Computed values

the ligand-exchange equilibrium [Hg(C3H4N2)(H2O)5]²⁺ + C3H4N2 ⇌ [Hg(C3H4N2)2(H2O)2]²⁺ + 3 H2O in water (ligand, in any protonation state: imidazole) was studied in ωB97M-V/SMD//B3LYP-D4 with no outer waters (remark: this method missed its lab check; the method's mean absolute error on like measurements is 9.3 log units), where its log₁₀ K_bind (25 °C) equals 11.1 and its ΔG° of reaction at 25 °C equals -63.2 kJ mol⁻¹.